Simulation summary

According to r²SCAN, orthorhombic Sc2Mo (space group Cmcm) has a modulus of rigidity of 21 GPa and a Young's modulus of elasticity of 57 GPa. According to r2SCAN+U, dolomite calcium magnesium carbonate has a magnetic moment per atom of 0.00 μB per atom. At the an optimally tuned hybrid (PBE-based) level, Bi2Ge2O7 (space group C2/m) shows a tuned short-range Hartree–Fock exchange fraction of 23.8 % and a spread of the Wannier function used for tuning of 1.01 Å². At the r2SCAN with spin-orbit coupling level, orthorhombic BaZrTe3 (space group Pnma) (temperature: 300, doping: 20) shows an electron conductivity effective mass m*_c (n = 10²⁰ cm⁻³, T = 300 K) of 0.59 m_e, a peak thermoelectric power factor (PF) for electrons at 300 K with a constant relaxation time of 10 fs of 8.5 μW/(cm K²), a (S²σ)_max for electron doping along the highest-PF axis (CRTA, τ = 10 fs, T = 300 K) of 22.9 μW/(cm K²), a conductivity effective mass at a hole concentration of 10²⁰ cm⁻³ and 300 K of 0.69 m_e, a p-type PF_max (300 K, τ = 10 fs) of 6.8 μW/(cm K²) and a maximum p-type power factor along the best axis at 300 K (τ = 10 fs) of 10.0 μW/(cm K²).